Relaxed structures from a DFT study of a regular Si-O bond near the interface of HfO2/SiO2 on Si0.75Ge0.25(001) strained to Si

They can include metastable forms and reference structures, such as a clean host or a free molecule. Learned potentials proposed many of the starting structures, and made any amorphous part.

A reaction's end (Ge22H6Hf33O130Si100), relaxed in r2SCAN:
291
Lattice="10.8885 0 0 0 10.8885 0 1.0626 -0.3853 38.1647" pbc="T T T"
O 2.843 2.77 0.082
O 8.312 8.14 0.129
Si 4.05 3.866 0.223
Si 9.477 9.275 0.2
Si 1.595 1.753 0.328
Si 2 7.063 0.294
Si 4.071 9.394 0.28
Si 7.206 6.984 0.401
Si 7.504 1.806 0.487
Si 9.144 3.576 0.485
Ge 2.828 0.061 1.542
Si 0.245 8.143 1.499
Si 8.517 0.056 1.635
Si 5.678 2.779 1.608
Si 3.072 5.511 1.638
Ge 5.59 8.185 1.629
Ge 8.305 5.394 1.733
Ge 0.068 2.759 1.765
Si 4.296 1.38 2.937
Ge 1.559 4.216 2.995
Si 9.81 6.795 2.961
Si 1.521 9.526 2.969
Ge 7.021 9.619 2.968
Si 6.917 4.096 3.134
Si 4.337 6.811 3.109
Si 9.768 1.298 3.175
Ge 8.404 8.165 4.346
Si 5.615 0.046 4.372
Ge 2.933 2.741 4.356
Si 8.347 2.718 4.427
Si 0.204 5.512 4.433
Si 2.913 8.204 4.369
Si 0.26 -0.041 4.469
Si 5.652 5.478 4.513
Si 1.59 1.373 5.802
Si 6.977 1.372 5.753
Si 4.259 4.11 5.784
Si 9.736 4.101 5.778
Si 7.043 6.836 5.822
Si 1.568 6.858 5.755
Si 9.742 9.524 5.774
Si 4.287 9.553 5.767
Ge 8.357 0.008 7.136
Ge 5.613 2.723 7.143
Si 2.967 0.048 7.164
Si 0.21 2.737 7.158
Ge 2.907 5.486 7.161
Si 8.411 5.478 7.169
Si 5.658 8.2 7.164
Ge 11.07 8.152 7.169
Si 9.737 1.375 8.525
Si 1.544 4.109 8.548
Ge 7 4.125 8.539
Si 4.317 6.824 8.544
Ge 1.571 9.572 8.54
Si 4.294 1.376 8.585
Si 9.725 6.803 8.598
Si 7.009 9.54 8.562
Si 5.691 0.033 9.933
Si 11.038 0.007 9.91
Ge 8.359 2.705 9.948
Si 2.95 2.797 9.901
Si 5.633 5.473 9.944
Si 11.095 5.451 9.95
Si 8.361 8.187 9.943
Ge 2.963 8.18 9.954
Si 1.554 1.399 11.133
Si 9.701 4.117 11.287
Si 1.562 6.81 11.326
Si 6.986 6.832 11.29
Si 4.373 9.566 11.288
Si 7.002 1.348 11.397
Si 4.311 4.117 11.358
Si 9.696 9.547 11.352
Ge 2.958 0.109 12.511
Ge 11.058 2.662 12.545
Si 2.977 5.537 12.703
Ge 8.332 5.476 12.699
Ge 5.681 8.194 12.75
Si 11.095 8.182 12.682
Si 8.336 -0.021 12.797
Si 5.661 2.735 12.765
Ge 1.563 4.075 13.886
Si 1.644 9.597 13.878
Si 4.287 1.333 14.08
Si 9.77 1.32 14.064
Si 9.744 6.85 14.081
Si 6.982 4.102 14.171
Si 4.236 6.913 14.188
Ge 7.035 9.526 14.351
Si 2.639 2.505 15.233
Si 10.92 5.213 15.236
Si 0.544 0.177 15.302
Si 8.715 2.965 15.324
Si 3.256 8.77 15.357
Si 5.053 10.418 15.403
Si 5.836 5.762 15.455
Si 8.253 7.835 15.628
O 1.567 1.378 15.745
O 9.818 4.101 15.801
O 7.06 6.755 15.894
H 0.801 5.821 16.341
O 3.064 3.304 16.581
O 8.191 2.181 16.663
O 11.188 10.247 16.71
H 5.291 -0.041 16.813
O 2.475 8.649 16.831
O 5.108 5.426 16.879
O 8.9 8.078 17.124
Si 1.273 9.365 17.684
O 6.473 3.545 18.006
Si 2.591 3.376 18.125
Si 7.863 2.721 18.153
O 1.069 3.975 18.24
O 10.04 5.914 18.162
Si 5.314 4.638 18.267
Si 9.786 7.501 18.365
O 11.218 8.255 18.387
O 9.224 3.479 18.647
O 2.684 1.898 18.747
O 3.828 4.213 18.793
Si 10.503 4.493 18.813
O 1.964 10.264 18.841
O 7.452 1.526 19.133
H 5.082 8.443 19.286
O 5.954 5.545 19.45
H 5.07 7.719 19.505
Si 2.066 0.755 19.691
O 8.997 7.74 19.79
O 0.566 1.278 20.054
O 6.67 10.108 20.147
Si 7.532 0.576 20.425
O 10.722 4.734 20.386
O 9.125 0.273 20.609
O 2.928 0.562 21.038
Si 6.378 5.167 20.973
Si 10.393 1.037 21.224
O 7.823 4.516 21.246
Si 9.177 7.988 21.388
Hf 5.973 8.793 21.426
O 5.27 4.136 21.594
O 6.356 6.644 21.666
O 7.071 1.244 21.812
O 3.255 5.755 21.825
O 10.342 8.951 21.762
Hf 9.712 4.463 21.997
O 10.035 2.419 22.072
O 4.146 8.229 22.118
O 9.303 6.576 22.237
O 7.823 8.56 22.193
O 2.833 3.135 22.323
O 1.542 7.69 22.311
Si 3.876 4.352 22.353
O 11.045 0.277 22.5
Si 3 7.17 22.553
O 5.386 10.274 22.718
Hf 3.135 1.022 22.955
O 11.287 4.817 23.309
Hf 0.681 9.226 23.291
Hf 7.561 6.628 23.492
O 2.568 9.949 23.456
Hf 6.563 0.842 23.688
O 4.888 1.951 23.741
O 1.582 1.807 23.903
O 3.829 4.584 24.011
O 6.46 4.994 23.978
Hf 10.426 1.53 24.127
O 8.85 4.854 24.108
O 8.402 1.969 24.171
O 3.324 7.178 24.224
O 5.869 7.592 24.224
Hf 1.834 3.82 24.339
Hf 4.438 9.173 24.267
O 11.45 7.815 24.822
Hf 10.416 6.022 24.898
O 8.714 7.439 24.947
O 10.624 10.587 24.894
O 6.211 10.133 25.04
O 3.706 0.332 25.213
Hf 7.494 3.593 25.172
Hf 5.028 5.903 25.153
O 10.986 3.066 25.421
O 1.364 5.468 25.637
O 6.567 1.657 25.7
Hf 4.529 2.185 25.88
O 2.706 3.002 26.064
O 5.578 3.996 26.091
Hf 2.147 7.304 26.172
O 3.703 8.763 26.177
O 6.691 6.252 26.49
O 3.749 6.008 26.675
O 8.59 9.754 26.68
O 9.771 5.98 26.771
Hf 6.805 -0.26 26.907
Hf 8.284 7.571 26.944
Hf 10.509 10.404 26.949
O 1.443 0.761 27.005
O 1.268 9.105 27.028
O 7.985 3.739 27.066
Hf 3.01 10.459 27.055
O 9.913 1.437 27.188
Hf 0.929 2.701 27.318
O 4.681 0.873 27.509
O 6.479 8.802 27.713
Hf 6.5 4.898 28.056
O 1.936 6.891 28.235
O 9.962 7.93 28.179
O 7.255 1.115 28.345
O 10.377 3.897 28.361
Hf 8.865 2.477 28.534
O 2.229 3.777 28.482
O 4.894 3.651 28.615
Hf 3.368 5.457 28.656
O 8.011 6.156 28.714
Hf 9.943 5.839 28.911
O 5.215 6.372 29.011
O 2.761 9.706 29.02
O 10.608 10.319 29.033
Hf 0.823 8.496 29.135
Hf 5.587 1.86 29.361
O 0.914 1.852 29.505
Hf 5.755 8.314 29.546
O 7.289 3.45 29.562
O 5.398 10.47 29.82
O 3.717 1.491 30.054
O 11.056 6.923 30.273
O 9.266 1.863 30.43
Hf 2.346 2.953 30.36
O 2.894 5.096 30.543
O 7.372 8.194 30.523
Hf 10.889 0.475 30.742
Hf 3.592 10.346 30.675
O 9.527 4.65 30.894
O 4.39 8.453 31.044
O 0.912 9.346 31.044
O 5.841 2.486 31.395
Hf 7.918 3.226 31.551
O 1.936 0.842 31.759
O 1.043 3.671 31.812
Si 10.564 4.488 32.112
Si 7.7 8.39 32.093
O 3.491 3.363 32.23
O 7.061 4.912 32.226
Hf 11.153 7.853 32.297
O 9.87 0.077 32.434
O 2.38 7.196 32.417
O 9.16 7.828 32.36
O 7.45 9.937 32.469
Hf 2.501 5.167 32.617
Si 4.822 2.584 32.67
O 7.795 1.69 32.788
O 11.221 5.797 32.78
O 6.487 7.575 32.906
O 3.2 9.821 32.856
O 4.252 1.101 33.044
Si 8.397 0.23 33.078
Si 2.738 0.46 33.146
O 4.712 5.927 33.095
Hf 4.042 7.935 33.114
O 9.742 3.571 33.211
Si 6.362 5.922 33.24
O 5.432 3.305 34.002
O 11.188 8.708 34.088
O 1.914 0.767 34.465
O 2.426 5.174 34.58
O 8.252 0.047 34.703
O 7.174 5.824 34.654
Si 9.965 3.42 34.872
O 3.404 7.589 34.972
O 11.494 2.871 35.208
O 8.774 2.491 35.414
O 9.626 4.899 35.414
O 9.248 7.456 35.394
O 3.476 2.531 35.48
Si 5.103 2.784 35.529
Si 10.748 8.124 35.518
Si 1.944 1.951 35.582
Si 8.478 6.047 35.61
Si 2.427 6.428 35.598
Si 7.793 1.223 35.711
O 6.18 1.55 35.665
O 11.809 6.959 35.881
O 5.44 3.781 36.779
O 10.808 9.201 36.767
O 1.85 1.264 37.047
O 2.838 5.856 37.069
O 7.865 5.973 37.113
O 8.116 0.76 37.215
H 5.787 9.582 37.238
H 10.707 3.629 37.334
O 4.019 7.911 37.969

A reaction's end (Ge22H6Hf33O130Si100), relaxed in r2SCAN:
291
Lattice="10.8885 0 0 0 10.8885 0 1.0626 -0.3853 38.1647" pbc="T T T"
O 2.835 2.742 0.083
O 8.301 8.115 0.13
Si 4.04 3.84 0.224
Si 9.467 9.25 0.2
Si 1.585 1.726 0.321
Si 1.986 7.031 0.289
Si 4.061 9.362 0.269
Si 7.195 6.96 0.395
Si 7.492 1.776 0.48
Si 9.134 3.542 0.477
Ge 2.816 0.029 1.526
Si 0.232 8.11 1.49
Si 8.501 0.025 1.63
Si 5.666 2.744 1.599
Si 3.056 5.479 1.634
Ge 5.575 8.153 1.622
Ge 8.293 5.361 1.717
Ge 0.054 2.723 1.759
Si 4.282 1.342 2.923
Si 9.796 6.757 2.947
Ge 1.544 4.179 2.987
Si 1.51 9.491 2.953
Ge 7.006 9.582 2.959
Si 6.908 4.06 3.116
Si 4.323 6.776 3.099
Si 9.753 1.262 3.167
Ge 2.917 2.698 4.34
Ge 8.387 8.121 4.331
Si 5.596 0.006 4.359
Si 8.329 2.681 4.412
Si 0.185 5.472 4.42
Si 2.896 8.166 4.354
Si 5.64 5.434 4.492
Si 0.245 10.805 4.451
Si 6.958 1.332 5.735
Si 1.55 6.817 5.737
Si 1.574 1.327 5.784
Si 4.25 4.065 5.758
Si 9.718 4.059 5.762
Si 7.026 6.787 5.803
Si 4.268 9.51 5.752
Si 9.727 9.479 5.751
Si 2.944 -0.002 7.15
Ge 8.341 -0.037 7.106
Ge 5.587 2.672 7.127
Si 11.079 2.688 7.134
Ge 2.899 5.441 7.126
Si 5.638 8.147 7.138
Si 8.39 5.429 7.154
Ge 11.049 8.107 7.151
Si 9.72 1.321 8.5
Si 1.542 4.058 8.501
Ge 6.979 4.068 8.518
Si 4.294 6.776 8.521
Ge 1.545 9.523 8.527
Si 6.993 9.489 8.519
Si 4.268 1.322 8.572
Si 9.703 6.757 8.578
Si 5.667 -0.043 9.895
Si 11.011 -0.045 9.898
Ge 8.332 2.634 9.922
Si 2.91 2.74 9.881
Si 5.608 5.418 9.913
Si 11.102 5.399 9.891
Ge 2.933 8.124 9.937
Si 8.338 8.153 9.913
Si 1.519 1.344 11.134
Si 9.726 4.049 11.2
Si 6.959 6.793 11.239
Si 4.279 4.06 11.318
Si 1.528 6.753 11.307
Si 4.346 9.506 11.267
Si 9.668 9.5 11.346
Si 6.98 1.244 11.359
Ge 2.937 0.051 12.498
Ge 10.993 2.59 12.545
Ge 8.394 5.452 12.55
Si 5.63 2.639 12.677
Si 2.941 5.472 12.675
Ge 5.637 8.119 12.728
Si 11.065 8.132 12.672
Si 8.296 -0.103 12.82
Ge 1.514 4.017 13.852
Si 7.066 4.027 13.899
Si 1.615 9.545 13.87
Si 4.27 1.279 14.065
Si 9.691 1.276 14.106
Si 9.697 6.794 14.056
Si 4.182 6.848 14.177
Ge 6.976 9.408 14.361
Si 2.585 2.438 15.19
Si 10.89 5.175 15.207
Si 5.86 5.542 15.163
Si 0.496 0.135 15.282
Si 8.639 2.976 15.335
Si 3.209 8.725 15.381
Si 5.018 10.358 15.402
Si 8.147 7.662 15.637
O 1.535 1.321 15.739
O 9.78 4.083 15.778
O 6.993 6.508 15.869
H 4.34 4.084 16.236
H 0.775 5.795 16.304
O 5.211 4.55 16.356
O 3.029 3.273 16.533
O 7.984 2.387 16.704
O 11.116 10.225 16.689
H 5.265 -0.094 16.805
O 2.411 8.651 16.846
O 8.797 7.952 17.122
H 5.183 6.415 17.661
Si 1.216 9.395 17.694
Si 2.659 3.451 18.129
Si 7.84 2.963 18.228
O 1.137 4.037 18.249
O 6.733 4.123 18.226
O 10.071 5.913 18.178
Si 5.366 5.085 18.273
Si 9.739 7.482 18.378
O 11.135 8.306 18.397
O 3.892 4.373 18.619
O 9.348 3.44 18.666
O 2.757 1.99 18.795
Si 10.569 4.512 18.846
O 1.915 10.358 18.796
O 7.303 1.759 19.168
Si 2.079 0.826 19.688
O 5.762 5.745 19.73
O 8.954 7.72 19.807
O 0.594 1.373 20.068
O 6.66 10.199 20.13
Si 7.489 0.707 20.385
O 10.773 4.784 20.414
O 9.102 0.432 20.489
O 2.931 0.589 21.035
Si 6.381 5.234 21.103
Si 10.372 1.119 21.193
O 7.852 4.589 21.269
Si 9.201 8.026 21.393
Hf 6.038 8.862 21.442
O 10.411 8.97 21.664
O 7.081 1.295 21.826
O 5.342 4.145 21.751
O 6.432 6.708 21.833
O 3.302 5.771 21.861
Hf 9.731 4.529 22.012
O 10.038 2.485 22.076
O 4.207 8.255 22.089
O 7.884 8.665 22.206
O 9.335 6.645 22.294
O 1.599 7.731 22.288
O 2.859 3.17 22.357
Si 3.913 4.378 22.419
O 10.966 0.304 22.472
Si 3.055 7.207 22.544
O 5.436 10.299 22.731
Hf 3.149 1.058 22.954
Hf 0.704 9.255 23.246
O 11.306 4.864 23.33
O 2.584 9.986 23.435
Hf 7.597 6.684 23.573
Hf 6.593 0.89 23.701
O 4.902 1.975 23.756
O 1.577 1.824 23.88
O 6.491 5.041 24.036
Hf 10.428 1.554 24.113
O 3.838 4.612 24.072
O 8.875 4.908 24.147
O 8.414 2.015 24.182
O 3.364 7.226 24.22
O 5.9 7.649 24.311
Hf 4.465 9.212 24.284
Hf 1.837 3.845 24.351
O 11.493 7.854 24.793
Hf 10.445 6.071 24.918
O 10.64 10.614 24.885
O 8.77 7.515 25.001
O 6.224 10.186 25.056
O 3.71 0.358 25.215
Hf 7.517 3.634 25.205
Hf 5.05 5.946 25.187
O 11.001 3.088 25.422
O 6.586 1.702 25.716
O 1.388 5.502 25.652
Hf 4.545 2.222 25.88
O 2.712 3.015 26.069
O 5.594 4.029 26.133
Hf 2.167 7.344 26.172
O 3.72 8.8 26.188
O 6.723 6.277 26.52
O 3.764 6.055 26.694
O 8.604 9.795 26.707
O 9.803 6.012 26.795
Hf 6.817 -0.228 26.924
Hf 10.527 10.438 26.941
O 1.452 0.788 27.01
Hf 8.303 7.609 26.981
O 1.277 9.13 27.029
O 8.006 3.771 27.096
Hf 3.023 10.495 27.06
O 9.923 1.468 27.193
Hf 0.936 2.727 27.319
O 4.692 0.907 27.512
O 6.492 8.83 27.723
Hf 6.514 4.924 28.085
O 1.944 6.921 28.239
O 9.967 7.958 28.21
O 7.265 1.143 28.361
O 10.394 3.916 28.376
Hf 8.881 2.498 28.549
O 2.239 3.803 28.481
O 4.899 3.684 28.649
Hf 3.374 5.486 28.664
O 8.03 6.173 28.743
Hf 9.961 5.856 28.924
O 5.222 6.399 29.025
O 2.77 9.731 29.023
O 10.626 10.347 29.031
Hf 0.834 8.521 29.139
Hf 5.594 1.887 29.37
O 0.923 1.873 29.51
O 7.298 3.466 29.578
Hf 5.757 8.34 29.552
O 5.403 10.49 29.824
O 3.724 1.51 30.059
O 11.076 6.94 30.284
O 9.278 1.88 30.445
Hf 2.356 2.975 30.356
O 2.891 5.122 30.547
O 7.376 8.208 30.524
Hf 10.899 0.492 30.743
Hf 3.598 10.366 30.68
O 9.534 4.662 30.905
O 0.921 9.363 31.049
O 4.394 8.473 31.054
O 5.852 2.491 31.406
Hf 7.929 3.236 31.562
O 1.944 0.853 31.761
O 1.052 3.683 31.818
Si 10.573 4.497 32.121
Si 7.703 8.4 32.093
O 3.502 3.381 32.224
O 7.062 4.922 32.224
Hf 11.157 7.865 32.295
O 9.877 0.08 32.433
O 2.382 7.211 32.425
O 9.163 7.838 32.361
O 7.452 9.948 32.465
Hf 2.507 5.181 32.615
Si 4.826 2.595 32.672
O 7.805 1.698 32.799
O 11.226 5.809 32.789
O 6.491 7.585 32.908
O 3.204 9.832 32.867
O 4.251 1.115 33.05
Si 8.405 0.235 33.075
Si 2.74 0.47 33.149
O 4.713 5.939 33.093
Hf 4.043 7.948 33.12
O 9.748 3.575 33.216
Si 6.362 5.933 33.236
O 5.431 3.313 34.008
O 11.188 8.711 34.093
O 1.907 0.771 34.462
O 2.429 5.168 34.578
O 8.259 0.042 34.699
O 7.172 5.827 34.65
Si 9.965 3.418 34.876
O 3.407 7.585 34.98
O 11.494 2.874 35.214
O 8.777 2.486 35.42
O 9.623 4.896 35.421
O 9.247 7.451 35.396
O 3.475 2.526 35.486
Si 5.102 2.779 35.528
Si 10.747 8.118 35.517
Si 1.941 1.95 35.582
Si 8.474 6.043 35.606
Si 2.427 6.42 35.596
Si 7.793 1.216 35.703
O 6.181 1.545 35.659
O 11.81 6.955 35.882
O 5.436 3.766 36.787
O 10.802 9.188 36.773
O 1.841 1.251 37.041
O 2.829 5.83 37.063
O 7.852 5.961 37.106
O 8.108 0.737 37.206
H 5.778 9.546 37.226
H 10.703 3.591 37.328
O 4.007 7.879 37.968

A reaction's end (Ge22H6Hf33O130Si100), relaxed in HSE06:
291
Lattice="10.8885 0 0 0 10.8885 0 1.0626 -0.3853 38.1647" pbc="T T T"
O 2.845 2.759 0.108
Si 4.048 3.854 0.238
O 8.315 8.134 0.156
Si 9.48 9.266 0.214
Si 1.599 1.741 0.343
Si 2.001 7.063 0.3
Si 4.069 9.392 0.292
Si 7.206 6.982 0.414
Si 7.498 1.798 0.506
Si 9.134 3.562 0.507
Si 0.247 8.136 1.51
Si 8.516 0.047 1.644
Ge 2.829 0.055 1.56
Si 5.676 2.772 1.626
Si 3.071 5.506 1.641
Ge 5.586 8.18 1.641
Ge 8.301 5.387 1.747
Ge 0.065 2.749 1.774
Si 4.296 1.373 2.951
Ge 1.556 4.213 2.998
Si 9.812 6.787 2.968
Si 1.518 9.518 2.981
Ge 7.019 9.614 2.977
Si 6.913 4.089 3.146
Si 4.334 6.801 3.118
Si 9.765 1.287 3.183
Ge 8.403 8.157 4.349
Si 5.613 0.04 4.38
Ge 2.93 2.737 4.359
Si 8.346 2.711 4.43
Si 0.201 5.505 4.438
Si 2.912 8.197 4.373
Si 5.649 5.471 4.522
Si 0.258 10.84 4.477
Si 1.588 1.367 5.805
Si 6.976 1.367 5.754
Si 4.256 4.105 5.787
Si 9.734 4.094 5.779
Si 7.042 6.83 5.826
Si 1.566 6.852 5.755
Si 4.285 9.547 5.77
Si 9.74 9.517 5.776
Ge 8.356 0.003 7.135
Ge 5.611 2.717 7.143
Si 2.967 0.043 7.163
Si 0.209 2.732 7.157
Ge 2.904 5.482 7.161
Si 8.411 5.472 7.168
Ge 11.069 8.146 7.169
Si 5.657 8.195 7.164
Si 9.737 1.371 8.522
Si 1.541 4.104 8.546
Ge 6.998 4.12 8.536
Si 4.317 6.82 8.541
Ge 1.57 9.568 8.537
Si 4.292 1.37 8.584
Si 9.723 6.797 8.597
Si 7.008 9.535 8.559
Si 5.69 0.028 9.928
Si 11.035 0.002 9.903
Ge 8.357 2.699 9.944
Si 2.947 2.794 9.894
Si 11.095 5.446 9.945
Si 5.63 5.469 9.937
Si 8.36 8.183 9.936
Ge 2.963 8.176 9.95
Si 1.551 1.395 11.12
Si 4.308 4.114 11.348
Si 9.701 4.114 11.278
Si 1.561 6.806 11.319
Si 6.982 6.829 11.277
Si 9.695 9.543 11.342
Si 4.375 9.562 11.282
Si 6.999 1.342 11.391
Ge 2.957 0.108 12.497
Ge 11.055 2.656 12.534
Si 2.98 5.537 12.692
Ge 8.329 5.475 12.682
Ge 5.684 8.189 12.741
Si 11.093 8.178 12.669
Si 8.336 -0.027 12.786
Si 5.657 2.732 12.752
Ge 1.564 4.074 13.868
Si 1.644 9.592 13.861
Si 4.285 1.331 14.065
Si 9.766 1.314 14.052
Si 6.98 4.102 14.149
Si 9.739 6.849 14.065
Si 4.239 6.91 14.179
Ge 7.037 9.519 14.338
Si 2.637 2.502 15.218
Si 10.911 5.207 15.212
Si 0.546 0.174 15.281
Si 8.706 2.963 15.303
Si 3.258 8.77 15.335
Si 5.843 5.758 15.442
Si 5.054 10.414 15.379
Si 8.255 7.83 15.62
O 1.564 1.375 15.713
O 9.807 4.099 15.765
O 7.064 6.751 15.877
H 0.781 5.809 16.326
O 8.178 2.192 16.644
O 3.052 3.295 16.569
O 11.198 10.249 16.69
H 5.29 -0.05 16.789
O 2.485 8.66 16.813
O 5.128 5.406 16.866
O 8.903 8.07 17.114
Si 1.283 9.371 17.664
O 6.47 3.529 18.026
Si 7.867 2.718 18.14
Si 2.585 3.377 18.112
O 1.07 3.985 18.233
O 10.053 5.922 18.163
Si 5.316 4.63 18.261
Si 9.798 7.507 18.354
O 11.227 8.261 18.361
O 9.223 3.49 18.618
O 2.667 1.904 18.741
O 3.826 4.21 18.772
Si 10.504 4.496 18.804
O 1.968 10.269 18.823
O 7.483 1.513 19.117
H 5.082 8.482 19.247
O 5.945 5.539 19.445
H 4.998 7.766 19.48
Si 2.059 0.755 19.679
O 9.023 7.754 19.783
O 11.444 1.259 20.048
O 6.667 10.108 20.135
Si 7.533 0.571 20.415
O 10.706 4.716 20.378
O 9.121 0.263 20.62
O 2.921 0.573 21.024
Si 6.367 5.168 20.969
Si 10.39 1.03 21.223
O 7.808 4.521 21.253
Si 9.179 7.983 21.383
Hf 5.97 8.79 21.412
O 5.257 4.147 21.594
O 6.344 6.644 21.66
O 7.062 1.24 21.795
O 3.245 5.764 21.835
O 10.332 8.941 21.794
Hf 9.701 4.46 21.993
O 10.034 2.412 22.066
O 4.15 8.231 22.116
O 9.295 6.568 22.222
O 7.817 8.545 22.174
O 2.83 3.148 22.33
O 1.549 7.706 22.314
Si 3.87 4.364 22.358
O 11.045 0.276 22.498
Si 3.002 7.181 22.558
O 5.406 10.258 22.718
Hf 3.12 1.03 22.941
O 11.267 4.809 23.312
Hf 0.686 9.233 23.299
O 2.578 9.959 23.449
Hf 7.555 6.628 23.483
Hf 6.562 0.845 23.675
O 4.874 1.934 23.73
O 1.574 1.819 23.89
O 3.827 4.592 24.012
O 6.457 4.999 23.988
Hf 10.426 1.539 24.118
O 8.841 4.859 24.103
O 8.397 1.976 24.166
O 3.326 7.189 24.225
O 5.869 7.589 24.228
Hf 1.829 3.828 24.343
Hf 4.443 9.179 24.269
O 11.448 7.821 24.825
Hf 10.409 6.028 24.893
O 8.71 7.429 24.941
O 10.629 10.604 24.896
O 6.21 10.146 25.041
O 3.7 0.332 25.225
Hf 7.488 3.599 25.177
Hf 5.029 5.904 25.161
O 10.99 3.061 25.423
O 1.358 5.477 25.624
O 6.559 1.669 25.68
Hf 4.522 2.181 25.866
O 2.7 3.003 26.057
O 5.573 3.998 26.096
Hf 2.145 7.309 26.174
O 3.695 8.77 26.175
O 6.687 6.255 26.498
O 3.742 6.016 26.677
O 8.598 9.756 26.679
O 9.768 5.987 26.768
Hf 6.814 -0.254 26.905
Hf 8.288 7.569 26.943
O 1.446 0.764 27.017
O 1.27 9.111 27.034
Hf 10.517 10.416 26.951
O 7.974 3.741 27.073
Hf 3.01 10.461 27.064
O 9.92 1.445 27.202
Hf 0.928 2.702 27.323
O 4.682 0.888 27.506
O 6.491 8.816 27.719
Hf 6.501 4.906 28.064
O 1.933 6.892 28.233
O 9.965 7.923 28.18
O 7.25 1.127 28.336
O 10.374 3.902 28.363
Hf 8.862 2.484 28.539
O 2.231 3.776 28.485
O 4.899 3.67 28.635
Hf 3.369 5.459 28.658
O 8.015 6.162 28.712
Hf 9.946 5.847 28.908
O 5.209 6.387 29.011
O 2.764 9.706 29.03
O 10.612 10.317 29.031
Hf 0.823 8.499 29.136
Hf 5.586 1.866 29.362
O 0.913 1.856 29.521
O 7.29 3.45 29.571
Hf 5.761 8.326 29.551
O 5.395 10.476 29.812
O 3.721 1.496 30.059
O 11.054 6.926 30.273
O 9.258 1.855 30.428
Hf 2.349 2.958 30.365
O 2.885 5.093 30.541
O 7.373 8.211 30.534
Hf 10.885 0.473 30.742
Hf 3.597 10.354 30.681
O 9.537 4.631 30.918
O 0.899 9.345 31.043
O 4.405 8.472 31.056
O 5.849 2.478 31.406
Hf 7.922 3.224 31.559
O 1.94 0.832 31.763
O 1.059 3.671 31.828
Si 10.578 4.479 32.131
Si 7.71 8.397 32.1
O 3.506 3.374 32.224
O 7.069 4.907 32.247
Hf 11.157 7.85 32.301
O 9.876 0.083 32.439
O 2.394 7.199 32.422
O 9.168 7.835 32.357
O 7.463 9.939 32.487
Hf 2.512 5.172 32.62
Si 4.825 2.584 32.674
O 7.813 1.693 32.798
O 11.237 5.797 32.775
O 6.505 7.576 32.913
O 3.209 9.826 32.861
O 4.246 1.106 33.042
Si 8.409 0.234 33.09
O 4.731 5.94 33.106
Hf 4.053 7.94 33.121
Si 2.739 0.46 33.151
O 9.772 3.57 33.241
Si 6.378 5.928 33.252
O 5.425 3.295 34.013
O 11.185 8.697 34.096
O 1.917 0.77 34.468
O 2.44 5.188 34.581
O 8.265 0.051 34.712
O 7.188 5.832 34.665
Si 9.983 3.415 34.899
O 3.419 7.597 34.978
O 11.508 2.867 35.243
O 8.796 2.482 35.431
O 9.627 4.889 35.441
O 9.264 7.444 35.412
O 3.485 2.514 35.499
Si 5.109 2.771 35.539
Si 10.758 8.119 35.53
Si 1.954 1.938 35.6
Si 8.486 6.043 35.627
Si 2.445 6.437 35.601
Si 7.806 1.222 35.722
O 6.196 1.548 35.667
O 11.829 6.966 35.888
O 5.442 3.758 36.796
O 10.812 9.187 36.783
O 1.867 1.241 37.058
O 2.85 5.865 37.072
O 7.868 5.978 37.125
O 8.113 0.764 37.23
H 5.784 9.582 37.252
H 10.687 3.61 37.352
O 4.013 7.917 37.986
